Simulation summary

DFT-LDA predicts that chalcopyrite CuAlS2 in I-42d (remark: doubtful: it includes the strain energy of another functional's geometry) has a formation energy of -0.97 eV per atom.
PBE+D3(BJ) predicts that an isolated sheet of In2SSe in R3m (1-layer) has a formation energy of -0.46 eV per atom.
Measurements on Al3Ni (Pnma) find a formation enthalpy of -150.6 kJ/mol, or -0.3902 eV/atom. MACE-MPA-0 (machine-learned potential) predicts that Al3Ni in R-3m has a formation energy of -0.22 eV per atom.
PBE+D3(BJ) predicts that an isolated sheet of In4S3Te3 in Cm (1-layer) has a formation energy of -0.35 eV per atom.
SevenNet-l3i5 (machine-learned potential) gives Mg3O4Zn in Cmmm a formation energy of -2.35 eV per atom.
DFT (PBE) gives an isolated sheet of SSb2Sc2Se3Te2 a formation energy of -0.86 eV per atom.
DFT-LDA gives BiSbTe3 in P2/m (remark: doubtful: it includes the strain energy of another functional's geometry) a formation energy of -0.17 eV per atom.
DFT (PBEsol) predicts that COW2 in P3m1 has a formation energy of -0.22 eV per atom.
MACE-MPA-0 (machine-learned potential) gives GeHfN4Sn2 in Cm a formation energy of -0.32 eV per atom.
DFT (PBE) predicts that AgAsCa in P-62m has a formation energy of -0.78 eV per atom.
When OZn (P63mc) is measured, the formation enthalpy is -348.28 kJ/mol, or -1.8048 eV/atom (298.15 K). DFT (PBEsol) gives OZn in F-43m a formation energy of -1.48 eV per atom.
DFT (PBE) predicts that Si2TiZr in Pmn21 has a formation energy of -0.84 eV per atom.